DFT results

Compound  Space group  System  Method  Remark  Result
breakdown of Al(CH3)3Br already adsorbed on Al/Sc-terminated Al3Sc(111) into Al(CH3)2Br* and CH3*  -  -  harmonic transition-state theory on optB88-vdW//rev-vdW-DF2  the same calculation in rev-vdW-DF2 missed its lab check on barriers; an earlier saddle may be higher  log10 k_b (s⁻¹ per site, unit coverages) at 300 °C 6.0
amorphous In-Ga-Zn-O (In:Ga:Zn = 5:1:6)  -  Zn atom (bonded to 4 O; 3.56 Å from the defect) at interstitial H (charge -1; as a hydroxyl; nearest metals Zn at 2.4 Å, Zn at 2.5 Å, In at 2.7 Å, Zn at 2.9 Å and Zn at 3.3 Å)  r2SCAN  not checked against measurements; a learned potential made the glass; it may ionize in a larger cell; metals trap two of the electrons, and in HSE06 such forms are almost never as stable as charge +1; without the cell's charged background, about 0.2 eV higher per unit of positive charge; with the core hole its sign may differ  Zn 1s BE shift (initial state only) vs. mean Zn BE of the defect-free film 0.30 eV; initial-state Zn 1s core-level binding energy shift relative to the same atom in the defect-free structure 0.23 eV
sulfur segregated at the Cu(111)∥Ru(0001) coincidence interface  -  one impurity atom per 0.72 nm², near-coincidence match of 13:12 surface cells, in-plane rotation 16.1°, misfit accommodated by straining the ruthenium -2.7% and -2.7%  PBEsol  the same calculation in r2SCAN missed its lab check; an idealized interface, with no sites tried inside the Ru; the conductor would break within itself first  Rice-Wang change in work of separation per solute atom, solute on the Ru fracture surface (negative if embrittling) -2.61 eV
Cu  Fm-3m  impurity-diffusion jump of one iridium atom into a neighboring copper vacancy, jump distance 2.53 Å, fractional displacement (0, 0.5, 0.5)  r2SCAN  not checked against measurements  migration energy E_m 1.35 eV
Pca2₁ HfO2 with 18.8% Al on cation sites, compensated by vacancies on 4.69% of O sites  -  zero stress, single Hf26Al6O61 SQS, homogeneous polarization switching via Pbcm, O ions crossing the cation planes  r2SCAN+rVV10  the polar phase is strongly distorted  mean displacement of the anion sublattice relative to the cation sublattice 0.900 Å; mean effective charge of an anion over its switching displacement -2.01 e
alpha-quartz SiO2  -  C–P defect pair (CSi–PSi), charge 0, spin 1/2, about C1 symmetry, nucleus: O with 1 C at 1.37 Å and 1 Si at 1.63 Å, 1.37 Å from the atom with the most spin  PBEsol on HSE06 geometries  this charge is never the stable one  isotropic hyperfine interaction with the oxygen-17 nucleus -13.9 MHz; axial component of the ¹⁷O hyperfine tensor, (A∥ − A_iso)/2 -17.7 MHz; ¹⁷O quadrupolar coupling constant C_Q -8.80 MHz; spin density integrated over the atom's Voronoi cell 0.101 electrons
CuAu-I ordered InGaAs2  P-4m2  P migration by the vacancy mechanism, an ordered alloy, path: the lowest for long-range travel within one plane, on As's site, paired with a vacancy of As, charge +1  PBEsol  a rival form or path lies close; not checked against measurements  lowest eigenvalue of the saddle-point elastic dipole tensor relative to the orientation-averaged ground state (positive for lattice expansion) -0.8 eV; intermediate principal value of the saddle-point elastic dipole tensor relative to the orientation-averaged ground state (positive = expansive) 0.3 eV; largest eigenvalue of ΔP_ij = P_ij(saddle) − ⟨P_ij(ground state)⟩ averaged over orientations (positive for lattice expansion) 12.5 eV
gaseous BaF⁻  -  singlet, anion of: barium monofluoride  ωB97X-D3(BJ)  -  internuclear separation R(Ba–F) 2.228 Å